compound  case  method  remark  result
F at a subsurface interstitial site of the Si-terminated C49-TiSi2(021) surface  axes a < c < b, 1.2 F atoms/nm², most stable site 2.37 to 4.73 Å deep  RPBE on rescaled rev-vdW-DF2 geometries  the same calculation in rev-vdW-DF2 missed its lab check on pure metals; the real surface would probably be partly covered by its own adatoms; metastable, as a structure with a displaced host atom lies lower  energy of absorption per F atom from HF gas, releasing ½ H2 gas (negative for exothermic uptake) 3.13 eV; energy relative to the F adatom 4.13 eV
interstitial S in the subsurface of Al/Ru-terminated RuAl(110)  1.3 S atoms/nm², most stable site 2.15 to 4.3 Å deep  r2SCAN+rVV10 on rescaled rev-vdW-DF2 geometries  the same calculation in rev-vdW-DF2 missed its lab check on pure metals; the slab may have a lower magnetic state; metastable, as a structure with a displaced host atom lies lower  ΔE_abs of S vs. gas-phase H2S − H2 (negative = exothermic) 2.45 eV; energy relative to the S adatom 4.73 eV
subsurface interstitial H under the Mo/Si-terminated tetragonal MoSi2(110) surface  1.9 H atoms/nm², most stable site 2.15 to 4.3 Å deep  r2SCAN+rVV10 on rescaled rev-vdW-DF2 geometries  the same calculation in rev-vdW-DF2 missed its lab check on pure metals  absorption energy per H atom with respect to H2 gas (negative when exothermic) 1.02 eV; energy relative to the H adatom 1.32 eV
subsurface interstitial B under the Cu(110) surface  1.8 B atoms/nm², most stable site 2.15 to 4.3 Å deep  RPBE on rescaled rev-vdW-DF2 geometries  the same calculation in rev-vdW-DF2 missed its lab check on pure metals  ΔE_abs for BH3(g) → B(abs) + 3/2 H2(g) (negative if exothermic) 0.74 eV; energy relative to the B adatom 0.37 eV
interstitial F in the Mo(111) subsurface  1.9 F atoms/nm², most stable site 2.15 to 4.3 Å deep  BEEF-vdW on rescaled rev-vdW-DF2 geometries  the same calculation in rev-vdW-DF2 missed its lab check on pure metals  energy of absorption per F atom from HF gas, releasing ½ H2 gas (negative for exothermic uptake) 3.94 eV; energy relative to the F adatom 5.47 eV